Mn6BGe2 (P31m), neutral Ge vacancy, 27-atom supercell | PBEsol+DMFT | largest long-lived d-shell local moment in the paramagnetic state: 3.293 μB | largest unscreened (instantaneous) d-shell local moment: 3.507 μB
HfCrPt6 (P4/mmm), neutral Cr vacancy, 32-atom supercell | PBEsol+DMFT | largest long-lived d-shell local moment in the paramagnetic state: 3.873 μB | largest unscreened (instantaneous) d-shell local moment: 4.040 μB
rock-salt indium(III) phosphide, Ni on the In site, 1 in every 16 substituted | PBEsol+DMFT | largest long-lived d-shell local moment in the paramagnetic state: 0.048 μB | largest unscreened (instantaneous) d-shell local moment: 1.047 μB
B2 iron monosilicide, Ga on the Si site, 1 in every 16 substituted | PBEsol+DMFT | largest long-lived d-shell local moment in the paramagnetic state: 0.068 μB | largest unscreened (instantaneous) d-shell local moment: 1.556 μB
MnGa4 (R-3m), V substituting for Ga, 1 in 24 | PBEsol+DMFT | largest long-lived d-shell local moment in the paramagnetic state: 0.502 μB | largest unscreened (instantaneous) d-shell local moment: 1.960 μB
WCoGe2Si2 (P4/mmm) | PBEsol+DMFT | largest long-lived d-shell local moment in the paramagnetic state: 0.104 μB | largest unscreened (instantaneous) d-shell local moment: 1.361 μB
IrCo8(001) surface (I4/mmm), 3.5 Å thick | PBEsol+DMFT | largest long-lived d-shell local moment in the paramagnetic state: 1.371 μB | largest unscreened (instantaneous) d-shell local moment: 1.801 μB | mass enhancement m*/m: 4.072
MoWTl2O8 (Immm) | PBEsol+DMFT | largest long-lived d-shell local moment in the paramagnetic state: 0.678 μB | largest unscreened (instantaneous) d-shell local moment: 1.693 μB | mass enhancement m*/m: 1.600
Ir5Co9 (P3m1), Au substituting for Ir (site 3 of 5), 20% Au | PBEsol+DMFT | largest long-lived d-shell local moment in the paramagnetic state: 1.063 μB | largest unscreened (instantaneous) d-shell local moment: 1.696 μB
rutile VO2 (P42/mnm) | PBEsol+DMFT | largest long-lived d-shell local moment in the paramagnetic state: 0.640 μB | largest unscreened (instantaneous) d-shell local moment: 1.572 μB | mass enhancement m*/m: 1.986
Y2Ni2Si (C2/m) | PBEsol+DMFT | largest long-lived d-shell local moment in the paramagnetic state: 0.047 μB | largest unscreened (instantaneous) d-shell local moment: 0.998 μB | mass enhancement m*/m: 1.094
HfCo2Ga (P63/mmc), neutral Ga vacancy, 32-atom cell | PBEsol+DMFT | largest long-lived d-shell local moment in the paramagnetic state: 0.441 μB | largest unscreened (instantaneous) d-shell local moment: 1.476 μB